Compound & Symmetry & Method & Calculated band gap [eV] & experiment \\
\hline
rhombohedral InAs & R3m & G0W0 with spin-orbit coupling & 0.3 & InAs (cubic, F-43m): band gap 0.35 eV (293 K) \\